Computed values

Hf2Se3Te in P3m1
functional: rVV10
ΔHf: -1.14 eV per atom

VP in P-6m2
functional: rMS-RPBEl
calculated band gap: 0.00 eV